r2SCAN+rVV10 on rescaled PBEsol geometries predicts that adsorbed C* on the (111) facet of Co (cobalt) (Fm-3m) (unreconstructed, with the B step (close-packed, with a triangular microfacet), on the vicinal (332) surface with terraces 11.3 Å wide, one C per 7.3 Å of step, with C in the terrace's middle, in an hcp hollow, bonded to 3 Co of the terrace) has a C site moment, m(C) of 0.2 μB.